Computed values

| formula | theory | remark | result |
|---|---|---|---|
| pseudomorphic Cu/Al(110) | rev-vdW-DF2 | the same calculation in r2SCAN+rVV10 missed its lab check on wetting; includes a change of the substrate itself | energy per atom to add monolayer 1 from the unstrained bulk metal (negative if it wets) -0.10 eV; change in surface energy from the first monolayer, against the bulk metal -0.14 J/m²; binding energy per atom of the first monolayer against free atoms (positive if bound) 3.70 eV; energy per atom to bury the first monolayer under the substrate's top layer 0.10 eV |
| pseudomorphic Rh/Cu(110) | RPBE | the same calculation in r2SCAN+rVV10 missed its lab check on wetting | energy per atom to add monolayer 1 from the unstrained bulk metal (negative if it wets) 0.60 eV; energy per atom to add monolayer 2 from the unstrained bulk metal 0.01 eV; energy per atom to add monolayer 3 from the unstrained bulk metal 0.17 eV; change in surface energy from the first monolayer, against the bulk metal 1.01 J/m²; binding energy per atom of the first monolayer against free atoms (positive if bound) 4.39 eV; energy per atom to bury the first monolayer under the substrate's top layer -0.39 eV |